LDA run on ZrPCl (space group P-4m2), at a pressure of 2 GPa (remark: doubtful: the gap is so narrow that the bands may be inverted) finished: average electron effective mass = 0.16 mₑ
LAK run on ZnTe (space group F-43m), -1.5% biaxial strain in the (001) plane finished: strain-induced change in total energy = 2.452 meV per atom, average in-plane stress (tensile positive) = -1.000 GPa
PBE run on cobalt gold silicide (CoAuSi2) (space group Pmn2_1), -3.6% uniaxial deformation along [100] finished: calculated E_gap = 0.00 eV
optB88-vdW run on AlB3N2Sb2 (space group Pmm2) finished: N(E) within ~0.2 eV of E_F = 0.094 states/eV per atom
PBEsol run on NiO (space group R-3m), +2% biaxial strain in the (11-20) plane finished: largest atomic spin magnetic moment = 1.273 μB, strain-induced change in total energy = 6.147 meV per atom, average in-plane stress (tensile positive) = 5.756 GPa; vs observed: unstrained NiO (rhombohedral, R-3m): ordered moment = 2 μB (for Ni, neutron diffraction)
r2SCAN+D3(BJ) run on phosphorus(V) fluoride (space group I4/m) finished: volume per atom = 11.6 Å³ per atom
WC run on HfSn3S8, sheet finished: average electron effective mass = 0.31 mₑ
PBEsol run on niobium aluminum carbide (Nb3AlC2) (space group P6_3/mmc) finished: formation enthalpy = -0.64 eV/atom
PBEsol run on cadmium manganese telluride (CdMnTe2) (space group Cm) (remark: doubtful) finished: average electron effective mass = 1.21 mₑ
CHGNet 0.3.0 (machine-learned potential) run on calcium cerium iron oxide (CaCeFe2O6) (space group R32), at a pressure of 8 GPa finished: volume per atom = 11.2 Å³ per atom
r2SCAN run on zirconium platinum silicide (ZrPtSi) (space group F-43m) finished: bulk elastic modulus = 166 GPa
r2SCAN run on NdOI (space group P4/nmm) finished: largest atomic spin magnetic moment = 2.712 μB
PBE run on tantalum vanadium oxide (TaV3O8) (space group Cmmm), with the lattice vectors of TaNb3O8 finished: net spin moment = 0.33 μ_B/atom
PBE+D3(BJ) run on 8H-zinc(II) sulfide (space group P6_3mc), initially P63mc, polymorph 1 (remark: doubtful: it includes the strain energy of another functional's geometry) finished: formation enthalpy = -0.88 eV/atom; vs observed: ZnS (F-43m): formation enthalpy = -1.0674 eV/atom (298 K, more stable of two crystalline forms)
MACE-MPA-0 (machine-learned potential) run on La2TaNbO8 (space group C2) finished: modulus of rigidity (Hill average) = 44.40 GPa, Young's modulus (Voigt–Reuss–Hill average) = 117.6 GPa, Voigt-Reuss-Hill Poisson ratio ν_VRH = 0.325, longitudinal sound speed in the polycrystalline material = 5.083 km/s, v_t (polycrystal) = 2.590 km/s, Debye temperature Θ_D from the average sound velocity = 356.7 K
PBEsol run on Co-Ni-Ag-Al compound Co2NiAgAl4 (space group Pmmm), -1% uniaxial deformation along [100] finished: volume per atom = 12.5 Å³ per atom